Calculated properties

- first intermediate in the aqueous oxidation of the Ge-Si bond of GeH2(SiH3)-SiH3 (a cluster model of SiGe) by HO2⁻, 4 further explicit waters, etchant at 1 mol/L, multistep oxidation; at this point: with the bond whole: B3LYP-D4/C-PCM Ge-Si distance (bond to the leaving group) 2.420 Å
- second intermediate in the aqueous oxidation of the Ge-Si bond of Ge(OH)3-SiH3 (a cluster model of SiGe) by peracetic acid with HF, 3 further explicit waters, etchant at 1 mol/L, its parts already together, multistep oxidation; at this point: with the bond whole: B3LYP-D4/C-PCM Ge-Si distance (bond to the leaving group) 2.441 Å
- TS2 structure for aqueous-phase Ge–Si scission of Ge(SiH3)(OH)2-SiH3 (a molecular model of SiGe) by the OH⁻ anion, 2 further explicit waters, etchant at 1 mol/L, associative path; at this point: Ge-Si breaks: B3LYP-D4/C-PCM Ge-Si distance (bond to the leaving group) 3.462 Å, magnitude of the imaginary frequency 30 cm-1
- first transition state of Ge-Si bond scission in Ge(OH)3-SiH3 (cluster model of SiGe) by acid hydrolysis with H3O⁺ in water, 3 further explicit waters, etchant at 1 mol/L, dissociative path; at this point: Ge-Si breaks and H transfer: B3LYP-D4/C-PCM Ge-Si distance (bond to the leaving group) 2.695 Å, magnitude of the imaginary frequency 1197 cm-1